Within r2SCAN+rVV10, the reaction In-O + H2O → In-OH + H-O of one molecule with one In-O bond in amorphous In<sub>2</sub>O<sub>3</sub> network (at one 2.07 Å bond picked for a low transition state and for a low product, with the attacked In bonded to 5 O, and the leaving O to 3 In at angles of 90° and 143° to the bond, in the product) (remark: a learned potential made the glass; other bonds change too; the attacked bond doesn't fully break) is found to have a q<sub>Bader</sub>(attacked In) of 1.92 e, a net Bader charge on the departing O of -1.30 e, a Bader charge of the molecule-derived O of -1.31 e and a partial charge (Bader) on the transferred H of 0.62 e.
Within DFT (r2SCAN), an O vacancy holding one H (charge 0; as H on metal; the missing O was bonded to 1 In, 2 Ga and 1 Zn; nearest metals Ga at 1.8 Å, Zn at 2.1 Å, In at 2.3 Å, Ga at 2.5 Å and Ga at 3.5 Å) in amorphous In-Ga-Zn oxide (In:Ga:Zn = 1:4:1) (remark: not checked against measurements; a learned potential made the glass; it may ionize in a larger cell; this form is never the stable one in HSE06) is found to have a square root of the second central moment of the full EPR spectrum due to In, Ga and H hyperfine interactions of 104.0 mT, an overall ESR hyperfine broadening from In, Ga and H nuclei (standard deviation σ, single dominant nucleus excluded) of 36.7 mT and a normalized participation ratio of the spin density (~170-atom cell) of 0.042.
A Zn atom (bonded to 4 O; 3.18 Å from the defect) at interstitial H (charge -1; as H on metal; nearest metals Zn at 1.7 Å, In at 1.9 Å, Ga at 2.4 Å, Zn at 3.2 Å and In at 3.3 Å) in amorphous In-Ga-Zn-O (In:Ga:Zn = 3:1:2) was studied in DFT (r2SCAN) (remark: such values missed their lab check; a learned potential made the glass; usually not the lowest form at this charge), where its ⁶⁷Zn C_Q equals 24.7 MHz and its asymmetry parameter of the nuclear quadrupole interaction equals 0.51.
Within r2SCAN + T-matrix and Boltzmann transport, Cd replacing C in beta-SiC (charge +1, 3 unpaired electrons, no free-carrier scattering, 1e20 defects/cm³, 300 K, relaxation-time approximation) (remark: this method missed its lab check on dopants that give free carriers; the defect's scattering is probably a little low; leaves out scattering by the defect's spin or reorientation; may not be converged in the phonon mesh) is found to have a frequency below which phonons contribute 50% of κ<sub>L</sub> of 4.5 THz and a phonon mean free path (MFP) at which cumulative κ reaches 50% of the total of 230 nm.
The reaction O-SiMe2(NMe2)* + MeOH → O-SiMe2(OMe)* + HNMe2 (co-reactant's ligand exchange; following O-H* + SiMe2(NMe2)2 → O-SiMe2(NMe2)* + HNMe2; the grafted Si is bonded to one O of the surface) on α-cristobalite SiO<sub>2</sub>(101) with 4.9 single Si-OH groups per nm² (1.63 nm² cell) was studied in ωB97M-V//r2SCAN+rVV10 (remark: not checked against measurements; includes a rearrangement after desorption; the by-product is still bonded), where its E<sub>des</sub> of the gaseous product equals -0.60 eV.
An In atom (neighbours O at 2.05, 2.14, 2.16, 2.16 and 2.26 Å; nearest metal Ga at 2.97 Å; 2.91 Å from the defect) at interstitial H (charge 0; as H on metal; nearest metals Ga at 1.7 Å, Ga at 2.7 Å, In at 2.9 Å, Ga at 3.0 Å and Ga at 3.1 Å) in amorphous In-Ga-Zn-O (In:Ga:Zn = 1:2:1) was studied in DFT (r2SCAN) (remark: a learned potential made the glass; this form is never the stable one in HSE06), where its s-channel spin population in the atom's projector augmented-wave sphere equals -0.001 electrons, its p-electron spin moment of the atom within its PAW sphere equals -0.001 electrons and its d spin density integrated over the atom's PAW sphere equals 0.000 electrons.
MeOH adsorbed on bare monoclinic HfO2(001) (coverage 0.95 per nm², intact) was studied in rev-vdW-DF2//r2SCAN+rVV10 (remark: the surface is metastable, as it has a lower form; at best metastable, as a reacted form is lower in r2SCAN+rVV10), where its E<sub>ads</sub> (negative for stable adsorption) equals -1.57 eV.
the reaction Rh(EtCp)(CO)* → Rh(EtCp)* + CO* on Rh(111) was studied in r2SCAN+rVV10//rev-vdW-DF2 (remark: this method puts whole depositions too far uphill; the slab's lower magnetic state isn't used), where its reaction energy relative to isolated adsorbed species, without coadsorbate interactions equals -0.08 eV.
an isolated neutral Ar–Lu atom pair (lowest electronic state found, classical scattering by the repulsive part of the potential, Ar striking Lu at rest, by laboratory energy) was studied in scalar-relativistic r2SCAN (remark: not checked against measurements), where its nuclear stopping cross-section ε<sub>n</sub> at an incident energy of 123 eV equals 160 eV Å², its nuclear stopping cross-section ε<sub>n</sub> at an incident energy of 368 eV equals 287 eV Å², its nuclear stopping cross-section ε<sub>n</sub> at an incident energy of 1228 eV equals 506 eV Å² and its nuclear stopping cross-section ε<sub>n</sub> at an incident energy of 3685 eV equals 788 eV Å².
gaseous WO2H(OiPr) (name: hydrido(isopropoxo)dioxotungsten) was studied in PBE0-D3(BJ)//ωB97X-D3(BJ) (remark: not checked against measurements), where its VIE equals 10.73 eV, its first adiabatic ionization energy equals 10.31 eV, its E(neutral) − E(anion) with both at the neutral equilibrium geometry equals 0.43 eV, its adiabatic electron affinity (EA_a) equals 1.11 eV and its vertical detachment energy of the anion equals 2.12 eV.
Within DFT (r2SCAN), the Ag-on-Mo substitutional defect at a C11b MoSi<sub>2</sub> (112)/[1-10] symmetric tilt boundary (2.44 solute atoms per nm²) is found to have a minimum Ag-Si internuclear distance of 2.61 Å, a net Bader charge of the Ag solute atom of -0.07 e and an expansion normal to the boundary relative to the clean boundary of 0.16 Å.
As replacing O in β-Ga<sub>2</sub>O<sub>3</sub> (space group C2/m) (on the O site with 3 Ga neighbours at a mean 1.91 Å, net spin 0 μB at charge +1 and 1 μB at charge 0, in a metastable form at charge +1) was studied in DD-r2SCAN (remark: one charge is never the lowest (negative U)), where its offset ΔQ of the potential energy curve minima for charge states +1 and 0 equals 5.31 amu^½ Å and its peak atomic displacement for the +1/0 charge-state pair equals 0.76 Å.
A B vacancy defect paired with an interstitial H atom in h-BN (at the measured lattice, charge 0, spin 1, about C2v symmetry, nucleus: N with 2 B at 1.40 Å, with the most spin, mean of 2 alike) was studied in DD-PBE0 on HSE06 geometries, where its ¹⁴N isotropic hyperfine coupling constant equals 30.7 MHz, its nitrogen-14 anisotropic hyperfine parameter (A∥ − a)/2 equals 20.1 MHz, its ¹⁴N nuclear quadrupole coupling constant equals 4.72 MHz and its atomic spin population (Voronoi partitioning) equals 0.785 electrons.
Within ωB97M-V//r2SCAN+rVV10, AlMe2Cl on clean GaN(10-10) (coverage 1.01 per nm², intact) (remark: not checked against measurements; counts from the monomer, though the vapour can be largely dimers; at best metastable, as a reacted form is lower in r2SCAN+rVV10) is found to have an E<sub>ads</sub> (negative for stable adsorption) of -3.05 eV.
Within r2SCAN+rVV10//rev-vdW-DF2, the elementary step C<sub>2</sub>H<sub>4</sub>* → 2CH<sub>2</sub>* on the Ir(211) surface (remark: not checked against measurements) is found to have a reaction energy relative to isolated adsorbed species, without coadsorbate interactions of -0.26 eV.
The 108 O atoms in a-In-Ga-O (cation ratio In:Ga = 1:1) (defect-free, quenched sample 2) was studied in DFT (r2SCAN) (remark: not checked against measurements; a learned potential made the glass), where its initial-state σ(ΔE<sub>B</sub>) of O 1s across atoms equals 0.38 eV, its minimum initial-state O 1s binding energy shift relative to the mean equals -0.96 eV and its max. initial-state O 1s BE shift (vs. the mean of these O atoms) equals 1.05 eV.